Computed values

* LiB [P63/mmc]: HSEsol DOS within ~0.2 eV of EF 0.127 states/eV per atom
* Ga2Cu2ScMg [P-3m1]: DFT-PBEsol DOS within ~0.2 eV of EF 0.433 states/eV per atom, arithmetic mean of the Voigt and Reuss shear moduli 51.60 GPa, Young's modulus (Voigt–Reuss–Hill average) 128.7 GPa, elastic constant C11 197.8 GPa, elastic constant C12 64.64 GPa, elastic constant C13 34.92 GPa
* MoCu [Pmma]: r2SCAN+SOC DOS within ~0.2 eV of EF 0.673 states/eV per atom, mean Fermi speed 4.063 10⁵ m/s
* Al2Pt2LaSc [P-3m1]: vdW-DF3-opt1 DOS within ~0.2 eV of EF 0.695 states/eV per atom